Calculated properties

Q: What does PBEsol on HSE06 geometries give for a Si vacancy (charge -1; spin moment 1 μB; 4.8 Å into the Si from the interface; nearest its centre are Si at 0.8 Å, Si at 2.1 Å and Si at 2.1 Å) in a stack of SiO2 on Si(001) (model 3) (remark: atoms' shifts narrowly missed their lab check; one small model of the interface; atoms move off their sites)?
A: The initial-state Si 2p binding-energy shift caused by the defect (mean over 2 atoms 3.9 Å from the defect's centre, the 3rd highest in value of 3 sorts there) is -0.44 eV, the defect-induced initial-state Si 2p binding-energy shift for one atom 3.9 Å from the defect center (2nd highest value among 3 site types at that distance) is -0.38 eV, the defect-induced Si 2p core-level binding energy shift (initial-state approximation, single atom at 3.9 Å from the defect centre, highest-valued of 3 groups there) is -0.28 eV and the initial-state Si 2p XPS shift produced by the defect at a single atomic site 4.3 Å from its center is -0.26 eV.